DD-PBE0 on HSE06 geometries gives Ir substituting for Hf in monoclinic hafnium dioxide (P2_1/c) (charge -2, spin 1/2, about C1 symmetry, nucleus: Ir with 4 O at 1.93 to 2.08 Å and 1 Hf at 2.85 Å, part of the defect and with the most spin) (remark: this charge is never the stable one) a spin density integrated over the atom's Voronoi cell of 0.822 electrons.

DD-PBE0 on HSE06 geometries predicts that a complex of Nb substituting for Sn and Al substituting for Sn in tetragonal rutile tin(IV) oxide (charge +1, spin 1/2, about Cs symmetry, nucleus: Sn with 6 O at 2.03 to 2.25 Å, 2.25 Å from the atom with the most spin) has a spin density integrated over the atom's Voronoi cell of -0.006 electrons.

PBEsol on HSE06 geometries predicts that a complex of N substituting for O and N substituting for O in hexagonal lanthanum(III) oxide (charge +1, spin 1/2, on the O site with 6 La at a mean 2.73 Å and the O site with 4 La at a mean 2.39 Å, about Cs symmetry, nucleus: La with 6 O at 2.35 to 2.78 Å and 1 N at 2.65 Å, 2.65 Å from the atom with the most spin) (remark: this charge is never the stable one) has a spin density integrated over the atom's Voronoi cell of 0.025 electrons.

r2SCAN on HSE06 geometries gives a substitutional Pt dopant in diamond (carbon) (charge -1, spin 3/2, about Td symmetry, nucleus: C with 4 C at 1.54 to 1.56 Å, 2.96 Å from the atom with the most spin, mean of 12 alike) a spin density integrated over the atom's Voronoi cell of 0.020 electrons.

r2SCAN on HSE06 geometries predicts that a complex of Ti substituting for Si and As substituting for Si in 4H-carborundum (P6_3mc) (4H polytype, charge 0, spin 1/2, on the hexagonal site of Si and the quasi-cubic site of Si, about Cs symmetry, nucleus: C with 3 Si at 1.83 to 1.84 Å and 1 Ti at 2.07 Å, 2.07 Å from the atom with the most spin) has a spin density integrated over the atom's Voronoi cell of 0.022 electrons.

HSE06 gives Ir on Zr's site in monoclinic ZrO2 (P21/c) (charge -2, spin 1/2, about C1 symmetry, nucleus: Ir with 4 O at 1.93 to 2.07 Å and 1 Zr at 2.83 Å, part of the defect and with the most spin) (remark: this charge is never the stable one) a spin density integrated over the atom's Voronoi cell of 0.829 electrons, a spin-up minus spin-down s occupation in the atom's PAW sphere of 0.073 electrons, an integrated p spin density inside the atomic PAW sphere of 0.005 electrons and an integrated d spin density inside the atomic PAW sphere of 0.794 electrons.

PBEsol on HSE06 geometries gives a complex of a vacant Si site and P substituting for Si in zircon (ZrSiO4) (charge 0, spin 1/2, about Cs symmetry, nucleus: Si with 4 O at 1.62 to 1.64 Å, 4.32 Å from the atom with the most spin, mean of 2 alike) a spin density integrated over the atom's Voronoi cell of 0.000 electrons.

PBEsol on HSE06 geometries predicts that a complex of an interstitial H atom and S substituting for As in ZB gallium monoarsenide (charge +1, spin 1/2, about C3v symmetry, nucleus: Ga with 4 As at 2.44 to 2.45 Å, 5.86 Å from the atom with the most spin, mean of 3 alike) (remark: this charge is never the stable one) has a spin density integrated over the atom's Voronoi cell of 0.006 electrons.

HSE06 predicts that a complex of Ti substituting for Hf and La substituting for Zr in hafnium zirconate (HfZrO4) (Pc) (polar orthorhombic phase, Hf and Zr in alternate (001) planes, charge -2, spin 1/2, about C1 symmetry, nucleus: Hf with 7 O at 2.05 to 2.27 Å, 3.56 Å from the atom with the most spin) has a spin density integrated over the atom's Voronoi cell of 0.001 electrons and an integrated d spin density inside the atomic PAW sphere of 0.001 electrons.

PBEsol on HSE06 geometries predicts that Cl on O's site next to Zn on Al's site in α-Al2O3 (R-3c) (charge +1, spin 1/2, about C1 symmetry, nucleus: Cl with 3 Al at 2.14 to 2.25 Å and 1 Zn at 2.41 Å, part of the defect, 2.7 Å from the atom with the most spin) has a spin density integrated over the atom's Voronoi cell of 0.009 electrons.

PBEsol on HSE06 geometries predicts that Fe substituting for In in cubic indium monophosphide (F-43m) (charge -1, spin 2, about D2d symmetry, nucleus: In with 4 P at 2.54 to 2.57 Å, 4.12 Å from the atom with the most spin, mean of 4 alike) (remark: a mean over unlike nuclei or directions; another electronic state than HSE06's) has a spin density integrated over the atom's Voronoi cell of 0.011 electrons.

DD-PBE0 on HSE06 geometries gives an interstitial W atom in zinc-blende GeSi (an ordered alloy, charge +1, spin 1/2, about C3v symmetry, nucleus: Si with 4 Ge at 2.39 to 2.40 Å, 4.62 Å from the atom with the most spin, mean of 3 alike) (remark: sensitive to the k-mesh) a spin density integrated over the atom's Voronoi cell of 0.003 electrons.

r2SCAN on HSE06 geometries predicts that Pd substituting for Si in β-trisilicon tetranitride (charge -1, spin 3/2, about Cs symmetry, nucleus: Pd with 4 N at 1.95 to 2.03 Å, part of the defect and with the most spin) (remark: the ground state is unsure) has a spin density integrated over the atom's Voronoi cell of 1.478 electrons.

HSE06 gives a complex of an interstitial H atom and a substitutional Ag dopant in elemental silicon-I (charge 0, spin 1, about C3v symmetry, nucleus: Si with 4 Si at 2.34 to 2.36 Å, 3.71 Å from the atom with the most spin, mean of 9 alike) (remark: not fully relaxed) a spin density integrated over the atom's Voronoi cell of 0.029 electrons, a spin-up minus spin-down s occupation in the atom's PAW sphere of 0.002 electrons, an integrated p spin density inside the atomic PAW sphere of 0.011 electrons and an integrated d spin density inside the atomic PAW sphere of 0.001 electrons.

PBEsol on HSE06 geometries gives Cr substituting for Ti in rutile titanium(IV) oxide (P4_2/mnm) (charge -1, spin 3/2, about D2h symmetry, nucleus: Ti with 6 O at 1.93 to 2.02 Å, 3.54 Å from the atom with the most spin, mean of 4 alike) a spin density integrated over the atom's Voronoi cell of 0.022 electrons.

PBEsol on HSE06 geometries gives a complex of a vacant Ga site and N substituting for P in zinc-blende gallium monophosphide (charge -2, spin 1/2, about C1 symmetry, nucleus: P with 4 Ga at 2.36 to 2.41 Å, 7.45 Å from the atom with the most spin) a spin density integrated over the atom's Voronoi cell of 0.035 electrons.

r2SCAN on HSE06 geometries gives a complex of an interstitial H atom and Al substituting for Y in bixbyite yttrium(III) oxide (charge +2, spin 1/2, on the Y site with 6 O at a mean 2.28 Å, about C1 symmetry, nucleus: Y with 6 O at 2.19 to 2.41 Å, 2.32 Å from the atom with the most spin) a spin density integrated over the atom's Voronoi cell of -0.006 electrons.

PBEsol on HSE06 geometries predicts that Y on Al's site next to Zr on Al's site in wurtzite AlN (P63mc) (charge -1, spin 1, about Cs symmetry, nucleus: Y with 5 N at 2.18 to 2.87 Å, part of the defect, 2.89 Å from the atom with the most spin) (remark: sensitive to the k-mesh) has a spin density integrated over the atom's Voronoi cell of 0.332 electrons.

r2SCAN on HSE06 geometries gives a complex of Ti substituting for Hf and F substituting for O in zircon-type hafnium(IV) silicate (charge -1, spin 1, about Cs symmetry, nucleus: Hf with 8 O at 2.10 to 2.31 Å, 3.55 Å from the atom with the most spin) a spin density integrated over the atom's Voronoi cell of 0.007 electrons.

PBEsol on HSE06 geometries gives Au on Ga's site in wurtzite GaN (P63mc) (charge 0, spin 1, about Cs symmetry, nucleus: Ga with 4 N at 1.93 to 1.95 Å, 3.32 Å from the atom with the most spin, mean of 2 alike) (remark: the ground state is unsure) a spin density integrated over the atom's Voronoi cell of 0.002 electrons.

HSE06 gives a complex of Ti substituting for Ga and Be substituting for Ga in β-gallia (charge +1, spin 1/2, on the Ga site with 4 O at a mean 1.84 Å and the Ga site with 6 O at a mean 2.00 Å, about Cs symmetry, nucleus: Ti with 6 O at 1.87 to 2.10 Å, part of the defect, 3.51 Å from the atom with the most spin) a spin density integrated over the atom's Voronoi cell of -0.001 electrons and an integrated d spin density inside the atomic PAW sphere of -0.001 electrons.

DD-PBE0 on HSE06 geometries gives Hf on Si's site next to interstitial Cu in alpha-quartz SiO2 (P3221) (charge 0, spin 1/2, about C1 symmetry, nucleus: Si with 4 O at 1.59 to 1.62 Å, 4.72 Å from the atom with the most spin) (remark: this charge is never the stable one) a spin density integrated over the atom's Voronoi cell of 0.001 electrons.